Calculated properties

Zr₂Cd in I4/mmm was studied in DFT-r2SCAN, where its dNN(Cd–Cd) equals 3.09 angstrom and its dNN(Zr–Zr) equals 3.09 angstrom.

Within DFT-r2SCAN, CaPtAuAl₅ in Imm2 is found to have a reflectance (λ = 450 nm) of 58 %, a reflectance (λ = 550 nm) of 58 %, a reflectance (λ = 633 nm) of 55 % and a reflectance (λ = 650 nm) of 55 %.